{"compound": "CaHfN2O8", "space_group": "P-3", "system": "on the lattice of SrHfN2O8", "method": "r²SCAN", "remark": "doubtful", "direction-averaged hole mass mh (harmonic mean) [m0]": 1.800}
{"compound": "Ir2Ni4In2C", "space_group": "P4/mmm", "method": "HSE", "electronic DOS in a window of about ±0.2 eV centered on the Fermi energy [states/eV per atom]": 0.219}
{"compound": "Li2InNiF8", "space_group": "Cmmm", "system": "at 3 GPa", "method": "r²SCAN", "volume [A^3/atom]": 11}
{"compound": "Al3C6Ga5", "space_group": "Pm", "method": "r²SCAN", "volume [A^3/atom]": 12}
{"compound": "AlPdU", "space_group": "P-62m", "method": "SevenNet-0 (machine-learned potential)", "minimum optical phonon frequency ω_min at the Γ point (imaginary modes negative) [cm⁻¹]": 27.04}
{"compound": "Mn23Si6", "space_group": "Fm-3m", "system": "P = 1.5 GPa", "method": "SevenNet-l3i5 (machine-learned potential)", "G_Hill [GPa]": 78.02, "polycrystalline Young's modulus (Hill) [GPa]": 205.2, "C11 [GPa]": 269.2, "C12 [GPa]": 142.2, "C44 [GPa]": 89.54, "Poisson's ratio from the Hill-averaged bulk and shear moduli": 0.315}
{"compound": "Al4MgPd5", "space_group": "P4/mmm", "system": "-2% equibiaxial strain in (100)", "method": "HSE", "electronic DOS in a window of about ±0.2 eV centered on the Fermi energy [states/eV per atom]": 0.267}
{"compound": "Pd5Ag2As", "space_group": "I4/mmm", "method": "r2SCAN-L", "theoretical band gap [eV]": 0.0}
{"compound": "B2MgS4", "space_group": "I4/m", "method": "GGA-PBEsol", "θD from the mean sound velocity [K]": 426.7}
{"compound": "S4Se4Sn3W", "space_group": "Pm", "method": "rev-vdW-DF2", "electronic DOS in a window of about ±0.4 eV centered on the Fermi energy [states/eV per atom]": 0.245}
{"compound": "Ag3Cu4", "space_group": "I4/mmm", "method": "WC", "electronic DOS in a window of about ±0.2 eV centered on the Fermi energy [states/eV per atom]": 0.307}
{"compound": "AlBaLaS4", "space_group": "P21/m", "method": "r²SCAN", "direction-averaged hole mass mh (harmonic mean) [m0]": 0.685}
{"compound": "LiNi3", "space_group": "Pmm2", "method": "r²SCAN", "electronic DOS in a window of about ±0.2 eV centered on the Fermi energy [states/eV per atom]": 0.785, "Fermi velocity averaged over the Fermi surface [10⁵ m/s]": 2.872, "spin polarization near the Fermi level [%]": -65.05, "G_Hill [GPa]": 61.77, "polycrystalline Young's modulus (Hill) [GPa]": 162.2, "largest single-site spin moment (m_max) [Bohr magnetons]": 0.692}
{"compound": "Au6CuFe2", "space_group": "C2/m", "method": "EAM (force field)", "volume [A^3/atom]": 15}
{"compound": "CoNi3Pt4", "space_group": "I4/mmm", "method": "r²SCAN", "electronic DOS in a window of about ±0.2 eV centered on the Fermi energy [states/eV per atom]": 0.900, "spin polarization near the Fermi level [%]": -60.85, "largest single-site spin moment (m_max) [Bohr magnetons]": 2.176}
{"compound": "Ca2GeS4", "space_group": "P21/m", "system": "uniaxial [001] strain of +2.4%", "method": "HSE", "volume [A^3/atom]": 23}
{"compound": "Cd2SnGeP2Bi2", "space_group": "C2", "method": "GGA-PBEsol", "volume [A^3/atom]": 29}
{"compound": "I5In4Na", "space_group": "R-3m", "method": "HSE", "theoretical band gap [eV]": 2.0}
{"compound": "MgVF5", "space_group": "C2/c", "method": "HSE", "total magnetic moment per atom [μB per atom]": 0.3}
{"compound": "GdO12Ti4Y3", "space_group": "Pm", "method": "HISS", "remark": "not the ground state", "total magnetic moment per atom [μB per atom]": 0.6}
{"compound": "Ni2AgCu6Sn3", "space_group": "Imm2", "method": "SevenNet-0 (machine-learned potential)", "G_Hill [GPa]": 19.89, "polycrystalline Young's modulus (Hill) [GPa]": 56.68, "Poisson's ratio from the Hill-averaged bulk and shear moduli": 0.425, "polycrystalline longitudinal elastic wave velocity vl [km/s]": 4.072, "transverse acoustic velocity vT in polycrystalline form [km/s]": 1.472, "θD from the mean sound velocity [K]": 204.1}
{"compound": "Ag3Ni5", "space_group": "Pmm2", "method": "EAM (force field)", "volume [A^3/atom]": 14}
{"compound": "Mg2Zn3S2Se3", "space_group": "Imm2", "method": "r²SCAN", "theoretical direct gap Eg,dir [eV]": 2.530}
{"compound": "Al2Au2Y", "space_group": "I4/mmm", "method": "GGA-PBEsol", "remark": "without LO-TO splitting", "highest-frequency Γ mode without LO–TO splitting [cm⁻¹]": 321}